Simulation summary

| Formula | Space group | Method | Result |
|---|---|---|---|
| CoIr | Pmma | r2SCAN | bulk modulus K 274 GPa |
| Ti2V4Al3N3 | C2/c | r2SCAN | occupation n_2p per N atom 4.1; normalized first moment of the occupied N 2p projected density of states about E$_F$ -6.11 eV |
| Pr$_2$Ti$_2$O$_7$ | P2$_1$ | r2SCAN | hole effective mass m$_h$* at 11° from the (001) normal 2.7 m_0; hole mass 11° off the a-axis 3.4 m_0; effective mass of holes in the b direction 6.5 m_0 |
| Tm$_2$Re$_3$Si$_5$ | P4/mnc | r2SCAN | ΔE$_f$ -0.63 eV atom⁻¹ |
| Y$_3$Mg$_3$Pt$_2$Au | P-62m | r2SCAN | bare conduction-electron plasma energy E$_p$ 3.63 eV; smallest principal Drude plasma energy ħω_p 2.77 eV; first (lowest) plasmon energy 12.27 eV; −ε$_1$/ε$_2$ at 633 nm 0.09; percentage of solar radiation absorbed by an opaque slab 36 %; visible light transmittance of a 10 nm film 24 % |
| elpasolite Cs$_2$KScCl$_6$ | - | HSE06 | calculated energy band gap 5.70 eV |
| Mg2Ag9Ga | P4/mmm | r2SCAN | real part of the dielectric function at 633 nm -15; ε″(633 nm) 4.2 |
| (H3O)(H2)Cl·2H2O | Cc | r2SCAN+rVV10 | energy above the convex hull 10 meV/atom; cohesive energy of the solid 3.24 eV atom⁻¹; ρ 1.21 g/cm^3 |